ordered Hf0.5Zr0.5O2 (space group P2_1), Pd incorporated on the Zr sublattice (PdZr), alloy with ordered site occupancies / DD-RSH-CAM (remark: this charge state isn't settled) / nearest-neighbor Pd-O distance (charge state +4) 1.91 Å / displacement of Pd from the lattice site in charge state +4 0.47 Å / nearest-neighbor Pd-O distance (charge state +2) 1.92 Å / displacement of Pd from the lattice site in charge state +2 0.32 Å / nearest-neighbor Pd-O distance (charge state 0) 1.94 Å / displacement of Pd from the lattice site in charge state 0 0.35 Å
tetragonal perovskite lead titanate, Pd at an interstitial site (Pd_i) / r2SCAN meta-GGA (remark: this charge state isn't settled) / nearest-neighbor Pd-O distance (charge state +4) 2.00 Å